Ta₆VCrMn₈ in I4/mmm, no. 139
functional: HSE
D(E) averaged from about 0.4 eV below to about 0.4 eV above E_F: 0.298 states/eV per atom
Voigt–Reuss–Hill shear modulus: 153.2 GPa
Hill-averaged Young's modulus: 384.0 GPa
elastic constant C11: 447.5 GPa
elastic constant C12: 193.3 GPa
elastic constant C13: 129.5 GPa

Nb₃Mo₁₃ in Amm2, no. 38, under biaxial strain of -0.8% in the (001) plane
functional: r²SCAN
D(E) averaged from about 0.4 eV below to about 0.4 eV above E_F: 0.521 states/eV per atom
elastic strain energy: 2.357 meV atom⁻¹
avg. in-plane stress (+ = tension): -3.159 GPa

MnFe4Pt3 in Pm, +2% biaxial strain in the (001) plane
functional: rMS-RPBEl
D(E) averaged from about 0.4 eV below to about 0.4 eV above E_F: 0.731 states/eV per atom
largest atomic spin magnetic moment: 3.407 μB

HfZrV₂S₄Se₄ in C2/m, no. 12
functional: r2SCAN+rVV10
D(E) averaged from about 0.4 eV below to about 0.4 eV above E_F: 0.343 states/eV per atom
spin polarisation in the vicinity of the Fermi level: 72.02 %
largest atomic spin magnetic moment: 1.383 μB

CrPt₂Cd in P4/mmm, no. 123, uniaxial strain ε = -2.4% along [110]
functional: r²SCAN
D(E) averaged from about 0.4 eV below to about 0.4 eV above E_F: 0.659 states/eV per atom
largest atomic spin magnetic moment: 2.966 μB
elastic strain energy: 4.401 meV atom⁻¹
uniaxial stress (tension positive): -3.784 GPa

Nb₅Ir₇ in Pmm2, no. 25, uniaxial strain ε = -2.4% along [010]
functional: r²SCAN
D(E) averaged from about 0.4 eV below to about 0.4 eV above E_F: 0.772 states/eV per atom
elastic strain energy: 10.63 meV atom⁻¹
uniaxial stress (tension positive): -9.363 GPa

In2B4PSb5 in P3m1
functional: LDA
D(E) averaged from about 0.4 eV below to about 0.4 eV above E_F: 0.341 states/eV per atom

Pd₅Bi in Cmme, no. 67, uniaxial strain ε = +2.25% along [100]
functional: optB86b-vdW
D(E) averaged from about 0.4 eV below to about 0.4 eV above E_F: 0.800 states/eV per atom

FeNi₂B in Pnma, no. 62
functional: GGA-PBEsol
D(E) averaged from about 0.4 eV below to about 0.4 eV above E_F: 0.795 states/eV per atom
spin polarisation in the vicinity of the Fermi level: -48.83 %
largest atomic spin magnetic moment: 2.278 μB

Au₃InSb₂ in Cmcm, no. 63
functional: N12
D(E) averaged from about 0.4 eV below to about 0.4 eV above E_F: 0.375 states/eV per atom

CsCl-type VRu
functional: TM
D(E) averaged from about 0.4 eV below to about 0.4 eV above E_F: 1.652 states/eV per atom

Hf₃NbSe₇Te in P3m1, no. 156
functional: optB88-vdW
D(E) averaged from about 0.4 eV below to about 0.4 eV above E_F: 0.272 states/eV per atom

InSb in Cmcm, no. 63, under biaxial strain of -0.5% in the (010) plane
functional: GGA-PBEsol
D(E) averaged from about 0.4 eV below to about 0.4 eV above E_F: 0.378 states/eV per atom
elastic strain energy: 0.510 meV atom⁻¹
avg. in-plane stress (+ = tension): -0.505 GPa

Ru₆Al₄SiGe in C2/m, no. 12
functional: optB88-vdW
D(E) averaged from about 0.4 eV below to about 0.4 eV above E_F: 0.561 states/eV per atom

PbSi₅Ge₆ in P3m1, no. 156, at p = 1.5 GPa
functional: r²SCAN
D(E) averaged from about 0.4 eV below to about 0.4 eV above E_F: 0.137 states/eV per atom

SnSi₇C₃Ge₅ in R3m, no. 160, sheared by +2.25% between the [1-100] and [11-20] axes
functional: r2SCAN+rVV10
D(E) averaged from about 0.4 eV below to about 0.4 eV above E_F: 0.093 states/eV per atom
elastic strain energy: 1.654 meV atom⁻¹
τ_shear: 1.283 GPa

YFe₄Cu₃O₁₂ in Im-3, no. 204, spin arrangement: tetrahedral
functional: GGA-PBEsol
D(E) averaged from about 0.4 eV below to about 0.4 eV above E_F: 0.639 states/eV per atom
largest atomic spin magnetic moment: 1.398 μB
energy relative to the FM-initialized state: 33.53 meV per Fe atom

Mg₆RhPt₅ in Cmmm, no. 65
functional: r2SCAN+rVV10
D(E) averaged from about 0.4 eV below to about 0.4 eV above E_F: 0.233 states/eV per atom

Cd₃Zn₃SeTe₅ in P2/m, no. 10, at p = 6 GPa
functional: HSE
D(E) averaged from about 0.4 eV below to about 0.4 eV above E_F: 0.240 states/eV per atom

AgBi₂F₈ in C2/m, no. 12, at p = 10 GPa
functional: r²SCAN
D(E) averaged from about 0.4 eV below to about 0.4 eV above E_F: 0.453 states/eV per atom

Ti₂NbCo₄Ge₄ in Immm, no. 71, (010) biaxial strain, ε_∥ = +1.5%, ε_⊥ = 0
functional: LDA
D(E) averaged from about 0.4 eV below to about 0.4 eV above E_F: 0.817 states/eV per atom

Y5S6 in C2/m
functional: LDA
D(E) averaged from about 0.4 eV below to about 0.4 eV above E_F: 0.362 states/eV per atom

OsBi6O12 in R-3, at 8 GPa
functional: r²SCAN
D(E) averaged from about 0.4 eV below to about 0.4 eV above E_F: 0.305 states/eV per atom